First-principles data

DFT (r2SCAN) gives an O interstitial located at the Sigma 9 (221)[1-10] symmetric tilt boundary in NiAl of CsCl type (energetically preferred interstitial position, 0.74 nm² of boundary area per solute atom) (remark: not checked against measurements) a solute segregation energy from a bulk interstitial position in NiAl (negative for binding) of -2.00 eV.
ωB97M-V//ωB97X-D3(BJ) predicts that the gas-phase protolysis Cu(acac)2 + HCOOH → Cu(HCOO)(acac) + Hacac (Hacac: acetylacetone (enol), acac: acetylacetonate) (remark: this method missed its lab check on transition metals' reaction enthalpies) has an enthalpy change from reactants to products at 298 K of 20.0 kJ mol⁻¹, a ΔrG(100 °C, 1 bar) of 13.8 kJ mol⁻¹, a ΔrG(200 °C, 1 bar) of 11.9 kJ mol⁻¹, a ΔrG(300 °C, 1 bar) of 9.8 kJ mol⁻¹ and a ΔrG(400 °C, 1 bar) of 7.8 kJ mol⁻¹.
HSE06-D3(BJ)//r2SCAN+rVV10 with a ωB97M-V cluster correction predicts that the reaction SnCl2(g) + H* → SnHCl2* (insertion in a surface bond) at a surface Si atom on H-Si(110) surface (in-plane supercell area of 1.25 nm²) (remark: not checked against measurements) has an activation energy from the adsorbed state of 1.78 eV, a ΔE‡ relative to separated reactants of 1.13 eV, an energy barrier in the reverse direction of 1.65 eV and a largest energy rise from any state to any later state along the reaction coordinate of 1.78 eV.
r2SCAN+rVV10 predicts that the etch step (*Ge)2(*GeH)GeH + HF(g) → (*Ge)(*GeH)GeHF + *GeH (HF breaking the Ge-Ge back bond) on Ge(100)-2×1 with the dangling bond of every dimer atom saturated by one H (simulation cell of 1.28 nm²) has a ΔZPE‡ (relative to the adsorbed state) of -0.09 eV, a ZPE(TS) − ZPE(separated reactants) of -0.05 eV, a zero-point contribution to the adsorption energy of the reactant of 0.04 eV and a zero-point vibrational energy (ZPVE) contribution to the reaction energy from isolated reactants to product of 0.00 eV.
hybrid DFT (HSE06) predicts that an O vacancy with added N near the interface of amorphous SiO2 on amorphous InGaZnO4 (model 2) (0.5 Å into the amorphous SiO2 from interface 2) (remark: one site in one model; a metastable level; this method missed its lab check) has a thermodynamic charge-state transition energy (+2/+1) measured from the valence band top of amorphous InGaZnO4 of 1.95 eV and a thermodynamic charge-state transition energy (+1/0) measured from the valence band top of amorphous InGaZnO4 of 1.68 eV.
a collision-limit estimate on ωB97M-V//PBE0-D3(BJ) gives the gas-phase reaction Ir(iPr-fmd)3 → Ir(iPr-fmd)2 + iPr-fmd (iPr-fmd: N,N'-diisopropylformamidinato) (remark: not checked against measurements) a log₁₀ of the upper-bound high-pressure-limit rate coefficient in s⁻¹ at 200 °C of -9.3, a log₁₀ of the upper-bound high-pressure-limit rate coefficient in s⁻¹ at 300 °C of -3.7 and a log₁₀ of the upper-bound high-pressure-limit rate coefficient in s⁻¹ at 400 °C of 0.3.
r2SCAN on r2SCAN+rVV10 geometries predicts that a Ti atom (in C9H21O3Ti; bonded to 3 O, and to 2 O of the surface) of the adsorbed product of the step O-H* + Ti(OiPr)4 → O-Ti(OiPr)3* + iPrOH on HfO2(-111) (monoclinic, hydroxylated, 2.3 terminal OH nm⁻² + 2.3 bridging OH nm⁻²) (coverage = 0.76/nm2) (remark: the product may have lower forms) has an initial-state Bader charge of Ti (no core hole) of 2.24 e, a Bader atomic charge q(Ti) in the core-hole final state, hole charge counted of 2.03 e and an adsorbate's uptake of Bader electrons in response to core ionisation (overstates the charge transfer) of 0.52.
DFT (r2SCAN) gives the complex formed by P on the C site and a H interstitial (P_{C}–H_{i}) in 4H-SiC in P63mc, hexagonal (4H polytype, charge 0, Cs symmetry, local vibrational mode: the 3rd highest of 3) a fractional contribution of the defect's hydrogen atom to the kinetic energy of the mode of 0.94 and an angle between the c axis and the displacement of the defect H atom of 19 degrees.
r2SCAN+rVV10 gives w-GaN:(Zn,O) with Zn substituting 8.33% of cations and O substituting 8.33% of anions (fully relaxed, single Ga44Zn4N44O4 SQS) (remark: not checked against measurements) a cell length a of 3.182 Å and a c-axis lattice constant of 5.180 Å.
RPBE//rev-vdW-DF2 gives the reaction MoF6* + B* → MoF5* + BF* on Mo(111) (remark: the path may rise further; only an estimate, as no saddle converged) a transition-state energy relative to the separately adsorbed reactants of 0.60 eV.
DFT (r2SCAN) predicts that the (001) surface of NiSi in Pnma (MnP-type structure, axes b < a < c, 16.7 Å slab, relaxed in the 1×1 cell, cut between atomic planes 0.93 Å apart, with Si outermost on both sides, for the outermost Si atom) has an outward displacement from the ideal bulk position of -0.19 Å, a displacement parallel to the surface from the ideal bulk site of 0.05 Å, a q_Bader of 0.49 e and a nearest Si–Ni separation of 2.241 Å.
HSE06 ΔSCF on r2SCAN+rVV10 geometries predicts that a surface O atom (bonded to H and 5 Mg; donating an H bond to S; 0.1 Å above the adsorbate-free surface's top heavy atom) beside reacted H2S (split into SH (on Mg) and H (on O)) on bare MgO(100) (coverage 0.71 per nm²) (remark: its lab check passed, but had no case like this; other products may be lower) has a binding energy Eb of the oxygen 1s level with respect to the vacuum level of the surface without adsorbates (calibrated to one measured line) of 535.49 eV and a ΔBE(O 1s) vs. the substrate peak of 1.80 eV.